Simulation summary

Calculations on a vacuum-separated Hf0.5Zr0.5O2 (100) slab containing 8 cation planes and constructed from the tetragonal structure (space group P42/nmc) (indices based on a 3.6 × 3.6 × 5.2 Å unit cell, layered Hf/Zr ordering, 5 adsorbed H2O per face, 37 Å² surface cell) with LDA on r2SCAN+rVV10 geometries (remark: the same calculation in r2SCAN+rVV10 missed its lab check) yield a surface energy (mean of both faces, relative to the crystal and free H2O at 0 K) of -1.40 J/m².

With HISS, we obtain for hydrogen interstitial close to the amorphous Hf0.5Zr0.5O2/amorphous SiO2 interface (amorphous SiO2 layer, 1.3 Å away from interface 1, bonded to 1 oxygen when the charge is +1 and to 1 silicon when it is -1, Fermi level at the top of the valence band of amorphous Hf0.5Zr0.5O2, with respect to H2 molecules) (remark: one site in one model; the H stays a proton, with its electrons on the stack's own atoms; not checked against measurements) a formation energy (charge 0) of 1.93 eV.

Calculations on the reaction SiMe3(NMe2) → SiMe3* + NMe2* (dissociative adsorption) on β-Si3N4(0001) without adsorbates (surface supercell of 1.50 nm²) with rev-vdW-DF2//r2SCAN+rVV10 (remark: not checked against measurements) yield an adsorption energy before reaction (negative if bound) of -2.22 eV and a reaction energy (from the separated reactants to the product) of -3.01 eV.

With harmonic transition-state theory on rev-vdW-DF2, we obtain for B–N bond scission of BN* to B* + N* over the Ni/Si termination of NiSi(111) (remark: this method missed its lab check on barriers; a lower minimum than the products' lies just after the saddle; the barrier may be far too high, as the path may not begin at the reactant's lowest pose) a log10 of the backward rate constant in s⁻¹ (300 °C, per site at unit coverages) of 3.0.

Calculations on a single gas-phase pair of neutral In and Te atoms (vs. Ecm, classical scattering on the repulsive part of V(r), lowest state found) with scalar-relativistic CCSD(T) (remark: not checked against measurements) yield a momentum-transfer cross section (at 100 eV) of 5.54 Å² and a momentum-transfer cross section (at 300 eV) of 3.64 Å².

Calculations on the band of the umbrella of SiH3 bonded to Si (one mode per cell) at the reacting site after the step SiH4(g) → SiH3* + H* (at the two atoms of one dimer (bare Si and bare Si)) on bare silicon (001) surface with a 2×1 reconstruction (simulation cell of 2.4 nm²) with rev-vdW-DF2 (remark: not checked against measurements; the product may have lower forms) yield an infrared intensity (per cell, field normal to the surface) of 120 km/mol.

Calculations on a N-site vacancy (V_N) in gallium mononitride (GaN) (total spin moment of 1 μB in the +2 charge state and 0 μB in the +1 charge state) with HSE06 hybrid DFT (remark: one charge is never the lowest (negative U); such values missed their lab check) yield a relaxation energy (charge +2, from the geometry of charge +1) of 0.81 eV, a Huang Rhys factor (charge +2, from the geometry of charge +1) of 33, an effective phonon energy (charge +2, along the +2/+1 configuration coordinate) of 21 meV, a relaxation energy (charge +1, from the geometry of charge +2) of 0.93 eV, a Huang Rhys factor (charge +1, from the geometry of charge +2) of 34 and an effective phonon energy (charge +1, along the +2/+1 configuration coordinate) of 24 meV.

Calculations on Ruddlesden-Popper Sr2TiO4 ((001) film clamped to the lattice of SrRuO3, space group I4/mmm) with r2SCAN+rVV10 (remark: not checked against measurements) yield a mean bond length of Sr of 2.667 Å, a shortest bond of Sr of 2.459 Å, an effective coordination number of Sr of 8.6, a largest displacement of Sr from its ideal site of 0.03 Å, a mean bond length of Ti of 1.961 Å and a shortest bond of Ti of 1.955 Å.

Calculations on a substitutional S impurity at the N site (S_N) in boron nitride (BN) in F-43m (q = +1) with r2SCAN meta-GGA yield an on-site force constant of S (in any direction) of 43.0 eV/Å².

Calculations on a substitutional Mn impurity at the Al site (Mn_Al) in aluminium nitride (AlN) with r2SCAN meta-GGA yield a distance from the Mn atom to its nearest neighbour, N (charge +2) of 1.81 Å, a displacement of the Mn atom from the lattice site (charge +2) of 0.01 Å, a distance from the Mn atom to its nearest neighbour, N (charge +1) of 1.88 Å, a displacement of the Mn atom from the lattice site (charge +1) of 0.05 Å, a distance from the Mn atom to its nearest neighbour, N (charge 0) of 1.92 Å and a displacement of the Mn atom from the lattice site (charge 0) of 0.01 Å.

Calculations on the dissociation of adsorbed CHCHC(C)O into adsorbed CCHC(C)O and H on Mo(321) with rev-vdW-DF2 (remark: this method missed its lab check) yield an activation barrier from the adsorbed reactant of 0.52 eV.

Calculations on the reaction Si-O + NH3 → Si-NH2 + H-O of one molecule with one Si-O bond in amorphous phase of Si2N2O (one bond selected for low ETS, r = 1.63 Å, θ(Si–O–Si) = 122°, nearest neighbors of attacked Si: 3 O and 1 N, of leaving O: 2 Si) with PBE0-D3(BJ) on r2SCAN+rVV10 geometries (remark: the same calculation in r2SCAN+rVV10 missed its lab check on reaction energies; a learned potential made the glass; the attacked bond doesn't fully break) yield a reaction energy (from the free gas and the empty glass, negative if favourable) of -0.03 eV.

With r2SCAN ΔSCF, we obtain for Si on Zn's site in wurtzite ZnO in P63mc (charge +2, atom: O with 1 Si at 1.66 Å and 3 Zn at 2.14 to 2.15 Å, 1.7 Å from the defect) (remark: such values missed their lab check) a core-level O 1s binding-energy shift (relative to the perfect crystal) of 2.08 eV, an initial-state part of the O 1s shift (relative to the perfect crystal) of 1.71 eV and a final-state (screening) part of the O 1s shift (relative to the perfect crystal) of 0.37 eV.

With RPBE-D3//r2SCAN+rVV10, we obtain for PhSH adsorbed on hydroxylated α-Al2O3(0001), with 15.3 bridging OH per nm² (adsorbed as the whole molecule, 0.73 per square nanometre) (remark: not checked against measurements) an adsorption energy (negative if bound) of -0.80 eV.

With RPBE ΔSCF on r2SCAN+rVV10 geometries, we obtain for a Sb atom (bonded to 3 Cu of the surface) of reacted SbCl3 (split into Sb (on Cu) and 3 × Cl (on Cu)) on bare (111)-oriented copper surface (1.14 nm⁻² coverage) (remark: its lab check passed, but had no case like this; its calibration, in a metal, may not carry over; other products may be lower) a core-level Sb 3d5/2 binding energy (from the Fermi level, calibrated to one measured line) of 527.10 eV.

Calculations on the gas-phase reaction SiF2I2 → SiF2 + I2 with transition-state theory on PBE0-D3(BJ) with Lindemann falloff (remark: the same calculation in ωB97M-V missed its lab check on main-group rates) yield a log10 of the rate constant in s⁻¹ (300 °C, in 100 Pa of N2) of -14.6.

Calculations on an O atom (bonded to 1 In and 3 Zn at 1.98 to 2.20 Å) in amorphous indium zinc oxide with an atomic In:Zn ratio of 1:3 (quenched sample no. 2, free of defects) with LAK on r2SCAN geometries (remark: such values missed their lab check; a learned potential made the glass) yield a quadrupole coupling C_Q of ¹⁷O of -4.22 MHz.

Calculations on a substitutional Cr impurity at the Ga site (Cr_Ga) in indium gallium zinc oxide (InGaZnO4) in P2/m (cation-ordered structure, lowest-energy configuration for each charge state) with HSE06 hybrid DFT (remark: not checked against measurements) yield a relaxation volume (charge 0) of 0.7 Å³.

With r2SCAN+rVV10//rev-vdW-DF2, we obtain for the surface reaction Al(iPr-amd)(C2H5)2(ads) → Al(C2H5)2(ads) + iPr-amd(ads) on CoAl(110) (Al/Co termination) (iPr-amd: N,N'-diisopropylacetamidinate) (remark: the same calculation in rev-vdW-DF2 missed its lab check; the slab's lower magnetic state isn't used) an activation barrier from the adsorbed reactant of 0.06 eV and an energy of the transition state relative to the gas-phase reactant of -1.61 eV.

Calculations on a free-standing (101) film of 6 cation layers cut from tetragonal (P42/nmc) HfO2 (indexed on a 3.6 × 3.6 × 5.2 Å cell, bare, doped with 1 Y for Hf and 1 interstitial H per 45 Å² cell, dopants in the second cation layer) with PBEsol on r2SCAN+rVV10 geometries (remark: the same calculation in r2SCAN+rVV10 missed its lab check; the doped film is only metastable; the doped film is only metastable with the dopants in the middle) yield a segregation energy from the film's middle (negative if favorable) of -0.646 eV per Y.

Calculations on a Zn atom (neighbours O at 1.88, 1.91 and 1.96 Å; nearest metal Zn at 2.99 Å; 2.03 Å from the defect) at an O vacancy (charge +1; the missing O was bonded to 1 Ga and 2 Zn; nearest metals Ga at 1.7 Å, Zn at 1.9 Å, Zn at 2.0 Å, Ga at 3.1 Å and Zn at 3.2 Å) in amorphous gallium zinc oxide with an atomic Ga:Zn ratio of 1:5 with LAK on r2SCAN geometries (remark: not checked against measurements; a learned potential made the glass; the isotropic part lacks core polarization; this form is never the stable one in HSE06) yield an isotropic ⁶⁷Zn hyperfine coupling of 1.6 MHz, a principal ⁶⁷Zn hyperfine value (smallest in size) of -1.8 MHz, a principal ⁶⁷Zn hyperfine value (middle in size) of -4.6 MHz and a principal ⁶⁷Zn hyperfine value (largest in size) of 11.1 MHz.

Calculations on the ligand transfer F* + Si(CH3)4 → CH3* + SiF(CH3)3, which hands CH3 to a top Zr atom (originally bonded to 6 F) on β-ZrF4 (100) facet (cell area 1.54 nm²) with transition-state theory on ωB97M-V//r2SCAN+rVV10 (remark: r2SCAN+rVV10 missed its lab check on barriers; a lower path may exist) yield a log10 of the rate constant of crossing the barrier in s⁻¹ (from the adsorbed state, 150 °C) of -6.0, a log10 of the rate constant of crossing the barrier in s⁻¹ (from the adsorbed state, 250 °C) of -2.7 and a log10 of the rate constant of crossing the barrier in s⁻¹ (from the adsorbed state, 350 °C) of -0.4.

With LDA on rescaled PBEsol geometries, we obtain for a (553) slab of aluminium (Al) in Fm-3m (miscut from (111), without reconstruction) (remark: not checked against measurements) a surface energy of 1.10 J/m². As measured, Al (Fm-3m) has a mean surface energy of 1.14 J/m² (in ultra high vacuum or helium).

With optB88-vdW//rev-vdW-DF2, we obtain for the dissociation of adsorbed CH2CHCCH2 into adsorbed CH2CCHCH and H on Rh(111) (remark: not checked against measurements) a reaction energy (each species adsorbed separately) of 0.02 eV.

With r2SCAN+SOC, we obtain for Zr3Cu4Si4 in Immm (r2SCAN structure, axes a < b < c) a ballistic conductance per area (across the (001) plane) of 0.392 ×10¹⁵ S/m², a ballistic conductance per area (across the (100) plane) of 0.359 ×10¹⁵ S/m², a ballistic conductance per area (across the (010) plane) of 0.485 ×10¹⁵ S/m², a ballistic conductance per area (across the (110) plane) of 0.396 ×10¹⁵ S/m², a ballistic conductance per area (across the (101) plane) of 0.357 ×10¹⁵ S/m² and a ballistic conductance per area (across the (011) plane) of 0.464 ×10¹⁵ S/m².

Calculations on the reaction SiH2F* → SiH2* + F* on Si-terminated IrSi(011) (axes b < a < c) with harmonic transition-state theory on optB88-vdW//rev-vdW-DF2 (remark: the same calculation in rev-vdW-DF2 missed its lab check on barriers; the saddle has no imaginary mode on a rigid slab) yield a log10 of the forward rate constant in s⁻¹ (200 °C) of 9.4, a log10 of the forward rate constant in s⁻¹ (300 °C) of 10.0, a log10 of the forward rate constant in s⁻¹ (400 °C) of 10.4 and a log10 of the backward rate constant in s⁻¹ (300 °C, per site at unit coverages) of 7.1.

Calculations on As migration by the interstitial mechanism in 4H-SiC in P63mc (path: the lowest for long-range travel within one plane, charge +1) with DFT (PBEsol) (remark: a change of spin could lower the barrier; a rival form or path lies close; not checked against measurements) yield a migration volume (positive if pressure raises the barrier) of -5.9 Å³.

With r2SCAN+rVV10, we obtain for the AbC/AcB structure of antiparallel (AP) bilayer ZrSe2 (2 GPa out-of-plane compression, bottom-to-top site notation, anions capitalized) (remark: not checked against measurements) an interlayer spacing between the facing atomic planes of 2.921 Å, an electrostatic potential step (vacuum above minus below) of 78.4 mV, an interlayer shear mode of rigid layers of 18.4 cm-1, an interlayer breathing mode of rigid layers of 43.7 cm-1, a mean electrostatic potential at the upper layer's atoms minus the lower's of 63.6 mV and an electron transfer from the lower layer to the upper of -1.90 ×10¹² cm⁻².

With optB88-vdW//rev-vdW-DF2, we obtain for the surface reaction CoCl2(ads) + H(ads) → CoCl(ads) + HCl(ads) on Co(0001) (remark: this method puts whole depositions too far uphill) a reaction energy (each species adsorbed separately) of 1.82 eV.

With ωB97M-V/SMD//B3LYP-D4, we obtain for the solution-phase reaction Si(OH)2(CH3)(OSiH3) + H2O → Si(OH)3(CH3) + SiH3(OH) (solvent: water) (undissociated solutes at 1 mol L⁻¹ in pure water, no explicit solvent molecules) (remark: checked against only a few measurements) a Gibbs energy of reaction at 25 °C of 4.8 kJ/mol and an electronic energy of reaction of 19.6 kJ/mol.

Calculations on the reaction O-H* + HfCl4 → O-HfCl3* + HCl at a full inhibitor layer of 3-hexyne (bound by hexyne + H* → C6H11*; 2.7 per nm²), less one molecule per cell, on a-TiO2 with a surface OH coverage of 4.1 per nm² (supercell area of 1.46 nm²) with HSE06-D3(BJ)//r2SCAN+rVV10 (remark: not checked against measurements; one patch of a glass that a learned potential made) yield a reaction energy (from the separated reactants to the adsorbed products) of -1.39 eV.

Calculations on gaseous NiCl (name: nickel monochloride) with PBE0-D3(BJ)//ωB97X-D3(BJ) (remark: not checked against measurements; a ground state's spin is unsure) yield an adiabatic electron affinity of 1.44 eV.